Computed values

rVV10 predicts that ClF (space group P2_1/c) (remark: without LO-TO splitting) has a highest Γ-point phonon frequency of 610 cm⁻¹.
PBEsol gives AuZnGe (space group F-43m) (remark: without LO-TO splitting) a highest Γ-point phonon frequency of 157 cm⁻¹.
r2SCAN gives FrScTe2 (space group P63/mmc) (remark: without LO-TO splitting) a highest Γ-point phonon frequency of 240 cm⁻¹.
PET-OMat-S+D3(BJ) (machine-learned potential) gives GaPSe4 (space group P-42c) (at 0.5 GPa) (remark: without LO-TO splitting) a highest Γ-point phonon frequency of 424 cm⁻¹.
PBEsol gives Mo2Nb3N5 (space group P-6m2) (remark: without LO-TO splitting) a highest Γ-point phonon frequency of 609 cm⁻¹.
SevenNet-0 (machine-learned potential) gives Al4AsO3 (space group I4/mmm) (remark: without LO-TO splitting) a highest Γ-point phonon frequency of 665 cm⁻¹.
r2SCAN gives BeZnTe2 (space group Pmn2_1) (remark: without LO-TO splitting) a highest Γ-point phonon frequency of 479 cm⁻¹.
PBEsol predicts that KLi3TiS4 (space group P-43m) (remark: without LO-TO splitting) has a highest Γ-point phonon frequency of 487 cm⁻¹.